When Ca2RhCuGa in No. 44 (at p = 1 GPa) is calculated with HISS, the calculated energy band gap is 0.00 eV.
We ran r²SCAN on Sn7Ge3PbSi in No. 156 (at p = 1.5 GPa) and found that its ΔV/V_0 is -2.854 %.
When Ru2CdAl3 in No. 65 is calculated with PBEsol+DMFT, the max. long-lived d moment (PM state) is 0.070 μB, the largest instantaneous d-shell magnetic moment is 1.377 μB and the effective mass enhancement is 1.115.
We ran rVV10 on SnWS3Se in No. 156 and found that its cell volume per atom is 21.9 Å³/atom.